Computed values

r2SCAN predicts that Mo4ZrHfO16 in C2, monoclinic ((001) in-plane biaxial strain of +0.5%) has a median optical transition energy of 7.003 eV, a total energy per atom referenced to zero strain of 0.279 meV/atom and a direction-averaged in-plane stress σip (positive for tension) of 0.992 GPa.

r2SCAN+D3(BJ) predicts that HfS2 in P-6m2, hexagonal has a median optical transition energy of 5.574 eV.

PBEsol gives SnCs2H5F in I4mm, tetragonal a median optical transition energy of 7.396 eV and a directionally averaged hole effective mass (harmonic mean) of 1.341 m₀.

PBEsol gives wurtz-stannite HgCu2SiSe4 a median optical transition energy of 3.245 eV.

PBEsol gives delafossite AlAgO2 in R-3m, rhombohedral (uniaxial strain ε = +0.75% along [11-20]) a median optical transition energy of 4.843 eV, a total energy per atom referenced to zero strain of 0.453 meV/atom and a uniaxial stress (tension positive) of 2.001 GPa.

PBEsol gives CdSe in I-43m, cubic a median optical transition energy of 4.350 eV.

PBEsol predicts that Sn2CaS3 in P-3m1, trigonal (at a pressure of 1.5 GPa) has a median optical transition energy of 3.187 eV.

r2SCAN gives tetragonal InTe (uniaxial strain ε = +2.4% along [001]) a median optical transition energy of 3.250 eV, a total energy per atom referenced to zero strain of 2.913 meV/atom and a uniaxial stress (tension positive) of 1.187 GPa.

PBEsol predicts that ZnTa2O6 in P42/mnm (+1% biaxial strain in the (100) plane) has a median optical transition energy of 6.198 eV, a total energy per atom referenced to zero strain of 1.794 meV/atom and a direction-averaged in-plane stress σip (positive for tension) of 2.697 GPa.

r2SCAN+D4 predicts that PO2 in Im-3, cubic has a median optical transition energy of 8.455 eV.

GAM gives SrLi2GeSe4 in I-42m, tetragonal (at a pressure of 2 GPa) a median optical transition energy of 5.530 eV.

r2SCAN gives BiAsO4 in I41/amd, tetragonal a median optical transition energy of 7.710 eV.

r2SCAN predicts that Ca5B3O9F in Cm, monoclinic has a median optical transition energy of 11.09 eV.

TASK predicts that CsICl6 in R-3, rhombohedral ((0001) in-plane biaxial strain of -4.5%) has a median optical transition energy of 5.663 eV.

Hartree-Fock predicts that NbInP2O8 in C2/m, monoclinic (at a pressure of 3 GPa) has a median optical transition energy of 16.04 eV.

HSE06 gives NbAlSc2O7 in C2/m, monoclinic (ordered C2/m structure with 100% unlike-atom pairs) a median optical transition energy of 9.777 eV.

PBEsol predicts that Ba2TiGeO6 in P4/mmm (on the lattice of Ba2ZrGeO6) has a median optical transition energy of 6.454 eV.

r2SCAN gives SnAg2BeTe3S in P1, triclinic a median optical transition energy of 3.754 eV.

r2SCAN+D3(BJ) gives downeyite (SeO2) (+4.5% shear, axes [110] and [001]) a median optical transition energy of 7.220 eV, a total energy per atom referenced to zero strain of 0.747 meV/atom and a shear stress component of 0.401 GPa.

r2SCAN predicts that chalcopyrite CuGaSe2 in I-42d (-0.8% biaxial strain in the (110) plane) has a median optical transition energy of 4.339 eV, a total energy per atom referenced to zero strain of 1.229 meV/atom and a direction-averaged in-plane stress σip (positive for tension) of -1.071 GPa.

PBEsol predicts that Nb2BaO6 in Pmma, orthorhombic has a median optical transition energy of 5.874 eV.

SCAN gives PbCO3 in Pmmn, orthorhombic a median optical transition energy of 7.249 eV.

HSE12s gives cubic antiperovskite Ca3GeO in Pm-3m (+3% biaxial strain in the (001) plane, other dimensions held) (remark: doubtful) a median optical transition energy of 2.720 eV.

evGW@r2SCAN predicts that Mg4SSe2Te in Aem2, orthorhombic has a median optical transition energy of 7.786 eV.